Calculated properties

At the r²SCAN level, CrMnPSb (space group P3m1) (on the lattice of CrMnPAs) shows a density of states within about 0.2 eV of the Fermi level of 0.480 states/eV per atom, a mean Fermi velocity of 3.903 10⁵ m/s, a spin polarisation near the Fermi level of 16.37 % and a largest spin moment on one atom of 2.458 μB.